{"formula": "MgBeSe2", "sg": "Cm", "xc": "r2SCAN meta-GGA", "elastic stiffness constant C46 [GPa]": 8.1}